Simulation summary

Calculations on KOsOCl4 (P-1) with LDA yield a net spin moment of 0.00 μB per atom.
With r²SCAN+D3(BJ)-ATM, we obtain for the (010) BaSr2RhO5 surface (Immm) (slab thickness = 11.9 Å) a net spin moment of 0.11 μB per atom.
Calculations on MgY2Ni9 (R3m) with GGA-PBEsol yield a net spin moment of 0.13 μB per atom.
With GGA-PBEsol, we obtain for a (111) film of NbW (about 7 Å thick, with V for the outermost Nb) a net spin moment of 0.22 μB per atom.
With r²SCAN+rVV10, we obtain for the (110) surface of Co2Pd3Ni4 (C2/m) (10.2 Å film) a net spin moment of 0.91 μB per atom.
With HSE, we obtain for the (001) surface of CrNiP (Pnma) (10.0 Å film) (remark: not the ground state) a net spin moment of 1.03 μB per atom.
With HSE, we obtain for a film with its surfaces parallel to the (11-20) planes of BaRhTeO6 (film thickness ~8 Å, plane indexed on the ordered lattice, S replacing the outermost O atoms) a net spin moment of 0.04 μB per atom.
With GGA-PBEsol, we obtain for the (001) CrRh2Te4 surface (C2/m) (slab thickness = 11.8 Å) a net spin moment of 0.39 μB per atom.
Calculations on a film with its surfaces parallel to the (110) planes of RuCo2Al (roughly 8 Å in thickness, outermost Al sites occupied by Ga) with GGA-PBEsol yield a net spin moment of 0.95 μB per atom.
When MnB (Pnma) is measured, the saturation moment per atom is 0.97 μB (0 K). Calculations on MnB (I41/amd) with GGA-PBEsol yield a net spin moment of 0.74 μB per atom.
With GGA-PBEsol, we obtain for NdRhSi3 (I4mm) a net spin moment of 0.66 μB per atom.
Calculations on Cs2NaFeH6 (P-3m1) with r²SCAN yield a net spin moment of 0.10 μB per atom.